Computed values

rev-vdW-DF2 run on a-SiO2 terminated by OH at an areal density of 4.1 nm⁻², band of the symmetric C-H stretch of CH3 bonded to N (one mode per cell) at the reacting site after the step (O)2Hf(NEtMe)2* + H2O → (O)2Hf(NEtMe)(OH)* + HNEtMe (earlier: Hf(NEtMe)4 binds at O-H and loses NEtMe as HNEtMe, then the grafted group loses NEtMe as HNEtMe to another O-H), cell area 1.5 nm² (remark: not checked against measurements; one small patch, and a learned potential made the glass; the product may have lower forms) finished: IR band intensity per simulation cell (electric field along the surface normal) = 1.5 km/mol
r²SCAN run on S on Si's site with added H near the interface of SiO2 on Si(001), 4.0 Å into the Si from interface 1 (remark: one site in one model; not checked against measurements) finished: reaction energy ΔE for passivation with a reservoir of H2 molecules (Fermi level in the middle of the silicon band gap, negative when exothermic) = -0.56 eV